1. trigonal Pd₄Cu₃Ga₂ (P3̄m1, trigonal): r2SCAN Ga 4p PDOS per atom integrated over occupied states 2.3, gallium 4p band centre (filled states only, Fermi level at zero) -4.15 eV
2. tetragonal Sc₂ZrPd₃ (P4/mmm, tetragonal): r2SCAN Sc 3d PDOS per atom integrated over occupied states 1.7, scandium 3d band centre (filled states only, Fermi level at zero) -2.50 eV, Zr 4d PDOS per atom integrated over occupied states 3.0, zirconium 4d band centre (filled states only, Fermi level at zero) -2.16 eV, Pd 4d PDOS per atom integrated over occupied states 9.3, palladium 4d band centre (filled states only, Fermi level at zero) -3.71 eV
3. monoclinic Na₂SrThTe₄ (P2/m, monoclinic): r2SCAN+rVV10 Th 6d PDOS per atom integrated over occupied states 2.4, Th 5f PDOS per atom integrated over occupied states 0.6, Th 5f-band center vs. VBM (occupied states) -0.86 eV, Te 5s PDOS per atom integrated over occupied states 1.8, Te 5s-band center vs. VBM (occupied states) -9.78 eV, Te 5p PDOS per atom integrated over occupied states 4.9
4. C6H16AuBF4N4 (C2/c): r2SCAN+rVV10 B 2p PDOS per atom integrated over occupied states 0.8, B 2p-band center vs. VBM (occupied states) -7.90 eV, C 2p PDOS per atom integrated over occupied states 2.9, C 2p-band center vs. VBM (occupied states) -5.89 eV, F 2p PDOS per atom integrated over occupied states 5.6, F 2p-band center vs. VBM (occupied states) -5.65 eV
5. tetragonal ordered Mg₀.₅Zn₀.₅Zr₂ (P4/mmm, tetragonal): r2SCAN Zr 4d PDOS per atom integrated over occupied states 3.2, zirconium 4d band centre (filled states only, Fermi level at zero) -1.50 eV, Zn 3d PDOS per atom integrated over occupied states 9.9, zinc 3d band centre (filled states only, Fermi level at zero) -7.35 eV
6. BaMgZn2Si2 (P-3m1): r2SCAN Ba 5p PDOS per atom integrated over occupied states 6.0, barium 5p band centre (filled states only, Fermi level at zero) -13.76 eV, Zn 3d PDOS per atom integrated over occupied states 10, zinc 3d band centre (filled states only, Fermi level at zero) -7.90 eV, Si 3p PDOS per atom integrated over occupied states 4.2, silicon 3p band centre (filled states only, Fermi level at zero) -2.65 eV
7. rhombohedral SrMg₂Zn₂Si₂ (R3̄m, rhombohedral): r2SCAN Zn 3d PDOS per atom integrated over occupied states 10, zinc 3d band centre (filled states only, Fermi level at zero) -8.32 eV, Si 3p PDOS per atom integrated over occupied states 4.2, silicon 3p band centre (filled states only, Fermi level at zero) -3.51 eV
8. tetragonal Sr₂Pt₃AuSi₄ (P4̄m2, tetragonal): r2SCAN Pt 5d PDOS per atom integrated over occupied states 9.0, platinum 5d band centre (filled states only, Fermi level at zero) -4.09 eV, Au 5d PDOS per atom integrated over occupied states 9.6, gold 5d band centre (filled states only, Fermi level at zero) -5.59 eV, Si 3p PDOS per atom integrated over occupied states 3.0, silicon 3p band centre (filled states only, Fermi level at zero) -3.65 eV
9. orthorhombic Ba₂AgZn₅ (Cmcm, orthorhombic): r2SCAN Ba 5p PDOS per atom integrated over occupied states 6.0, barium 5p band centre (filled states only, Fermi level at zero) -13.82 eV, Ag 4d PDOS per atom integrated over occupied states 9.9, silver 4d band centre (filled states only, Fermi level at zero) -5.00 eV, Zn 3d PDOS per atom integrated over occupied states 10, zinc 3d band centre (filled states only, Fermi level at zero) -7.35 eV
10. orthorhombic PdCuAu (Cmcm, orthorhombic): r2SCAN Pd 4d PDOS per atom integrated over occupied states 9.5, palladium 4d band centre (filled states only, Fermi level at zero) -2.40 eV, Cu 3d PDOS per atom integrated over occupied states 9.8, copper 3d band centre (filled states only, Fermi level at zero) -2.30 eV, Au 5d PDOS per atom integrated over occupied states 9.7, gold 5d band centre (filled states only, Fermi level at zero) -4.35 eV
11. cubic HgGa₂O₄ (Fd3̄m, cubic): r2SCAN O 2p PDOS per atom integrated over occupied states 5.0, O 2p-band center vs. VBM (occupied states) -2.64 eV
12. CoSnF4 (P-1): r2SCAN+U Co 3d PDOS per atom integrated over occupied states 7.1, Co 3d-band center vs. VBM (occupied states) -2.48 eV, Sn 5s PDOS per atom integrated over occupied states 1.7, Sn 5s-band center vs. VBM (occupied states) -3.51 eV, Sn 5p PDOS per atom integrated over occupied states 0.8, Sn 5p-band center vs. VBM (occupied states) -4.02 eV
13. triclinic Ta₃NbAu (P1̄, triclinic): r2SCAN Ta 5d PDOS per atom integrated over occupied states 4.0, tantalum 5d band centre (filled states only, Fermi level at zero) -1.97 eV, Nb 4d PDOS per atom integrated over occupied states 4.3, niobium 4d band centre (filled states only, Fermi level at zero) -1.98 eV, Au 5d PDOS per atom integrated over occupied states 9.4, gold 5d band centre (filled states only, Fermi level at zero) -5.58 eV
14. monoclinic PtGeF₆ (C2/m, monoclinic): r2SCAN+rVV10 F 2p PDOS per atom integrated over occupied states 5.5, F 2p-band center vs. VBM (occupied states) -4.99 eV
15. hexagonal Ag₆InSb (P6̄m2, hexagonal): r2SCAN Ag 4d PDOS per atom integrated over occupied states 9.8, silver 4d band centre (filled states only, Fermi level at zero) -5.00 eV, In 5s PDOS per atom integrated over occupied states 1.5, indium 5s band centre (filled states only, Fermi level at zero) -5.81 eV, In 5p PDOS per atom integrated over occupied states 2.6, indium 5p band centre (filled states only, Fermi level at zero) -3.02 eV
16. tetragonal Ag₂MnAsS₄ (I4̄, tetragonal): r2SCAN As 4p PDOS per atom integrated over occupied states 2.6, S 3p PDOS per atom integrated over occupied states 4.8, sulfur 3p band centre (filled states only, Fermi level at zero) -3.65 eV
17. monoclinic GdBiO₃ (Cm, monoclinic): r2SCAN Gd 5d PDOS per atom integrated over occupied states 1.2, Gd 5d-band center vs. VBM (occupied states) -2.32 eV, Gd 4f PDOS per atom integrated over occupied states 7.1, Gd 4f-band center vs. VBM (occupied states) -2.02 eV, Bi 6s PDOS per atom integrated over occupied states 1.7, Bi 6s-band center vs. VBM (occupied states) -7.90 eV
18. monoclinic SrBiGaS₄ (P2₁/m, monoclinic): r2SCAN+rVV10 S 3p PDOS per atom integrated over occupied states 4.8, S 3p-band center vs. VBM (occupied states) -2.06 eV
19. AgMgRhF6 (P-31c): r2SCAN Ag 4d PDOS per atom integrated over occupied states 9.9, Ag 4d-band center vs. VBM (occupied states) -0.89 eV, Rh 4d PDOS per atom integrated over occupied states 7.1, Rh 4d-band center vs. VBM (occupied states) -2.14 eV, F 2p PDOS per atom integrated over occupied states 5.7, F 2p-band center vs. VBM (occupied states) -4.76 eV
20. orthorhombic Zr₂IrPd (Amm2, orthorhombic): r2SCAN Zr 4d PDOS per atom integrated over occupied states 3.0, zirconium 4d band centre (filled states only, Fermi level at zero) -2.54 eV, Ir 5d PDOS per atom integrated over occupied states 8.0, iridium 5d band centre (filled states only, Fermi level at zero) -3.07 eV, Pd 4d PDOS per atom integrated over occupied states 9.2, palladium 4d band centre (filled states only, Fermi level at zero) -3.96 eV
21. tetragonal barium acetylide: r2SCAN Ba 5p PDOS per atom integrated over occupied states 6.0, Ba 5p-band center vs. VBM (occupied states) -11.35 eV, C 2p PDOS per atom integrated over occupied states 3.3, C 2p-band center vs. VBM (occupied states) -1.57 eV
22. tetragonal Zr₂Pd₂GaSb (I4̄2d, tetragonal): r2SCAN Ga 4p PDOS per atom integrated over occupied states 2.5, Ga 4p-band center vs. VBM (occupied states) -1.78 eV, Sb 5s PDOS per atom integrated over occupied states 1.5, Sb 5s-band center vs. VBM (occupied states) -10.05 eV, Sb 5p PDOS per atom integrated over occupied states 3.7, Sb 5p-band center vs. VBM (occupied states) -3.33 eV
23. rhombohedral ordered Sr₀.₅Ca₀.₅O (R3̄m, rhombohedral): r2SCAN O 2p PDOS per atom integrated over occupied states 5.4, O 2p-band center vs. VBM (occupied states) -0.92 eV
24. rhombohedral Li₃CrPu₃S₈ (R3̄m, rhombohedral): r2SCAN Cr 3d PDOS per atom integrated over occupied states 4.6, chromium 3d band centre (filled states only, Fermi level at zero) -2.39 eV, Pu 6d PDOS per atom integrated over occupied states 2.1, Pu 5f PDOS per atom integrated over occupied states 5.2, plutonium 5f band centre (filled states only, Fermi level at zero) -1.19 eV, S 3p PDOS per atom integrated over occupied states 4.7
25. rhombohedral Au₂BiSb₂ (R3̄m, rhombohedral): r2SCAN+rVV10 Sb 5s PDOS per atom integrated over occupied states 1.8, antimony 5s band centre (filled states only, Fermi level at zero) -9.46 eV, Sb 5p PDOS per atom integrated over occupied states 3.4, antimony 5p band centre (filled states only, Fermi level at zero) -3.36 eV
26. hexagonal AgNi₂AuO₄ (P6̄m2, hexagonal): r2SCAN+U Ag 4d PDOS per atom integrated over occupied states 9.6, silver 4d band centre (filled states only, Fermi level at zero) -3.88 eV, Ni 3d PDOS per atom integrated over occupied states 8.1, nickel 3d band centre (filled states only, Fermi level at zero) -3.42 eV, Au 5d PDOS per atom integrated over occupied states 9.3, gold 5d band centre (filled states only, Fermi level at zero) -3.91 eV
27. triclinic C₁₅H₁₃NO₇S (P1̄, triclinic): r2SCAN+rVV10 C 2p PDOS per atom integrated over occupied states 2.7, C 2p-band center vs. VBM (occupied states) -4.61 eV, H 1s PDOS per atom integrated over occupied states 0.7, H 1s-band center vs. VBM (occupied states) -5.10 eV, O 2p PDOS per atom integrated over occupied states 4.5, O 2p-band center vs. VBM (occupied states) -3.77 eV
28. cubic Rb₂LiLuCl₆ (Fm3̄m, cubic): r2SCAN+rVV10 Rb 4p PDOS per atom integrated over occupied states 6.0, Rb 4p-band center vs. VBM (occupied states) -8.58 eV, Lu 5d PDOS per atom integrated over occupied states 1.8, Lu 4f PDOS per atom integrated over occupied states 14, Lu 4f-band center vs. VBM (occupied states) -2.51 eV, Cl 3p PDOS per atom integrated over occupied states 5.6
29. trigonal In₆Ga₃Br₁₄ (P3, trigonal): r2SCAN+rVV10 Br 4p PDOS per atom integrated over occupied states 5.3, Br 4p-band center vs. VBM (occupied states) -3.38 eV
30. alpha-(UO₂)₂(C₂O₄)(OH)₂·2H₂O: r2SCAN+rVV10 U 6d PDOS per atom integrated over occupied states 1.7, U 6d-band center vs. VBM (occupied states) -3.35 eV, U 5f PDOS per atom integrated over occupied states 2.6, U 5f-band center vs. VBM (occupied states) -1.75 eV, H 1s PDOS per atom integrated over occupied states 0.3, H 1s-band center vs. VBM (occupied states) -6.56 eV
31. Ca4InGe4 (C2/c): r2SCAN Ge 4p PDOS per atom integrated over occupied states 3.5, germanium 4p band centre (filled states only, Fermi level at zero) -2.26 eV
32. tetragonal Sc₄Co₃Ga₁₆ (P4/mmm, tetragonal): r2SCAN Ga 4p PDOS per atom integrated over occupied states 2.2, gallium 4p band centre (filled states only, Fermi level at zero) -3.87 eV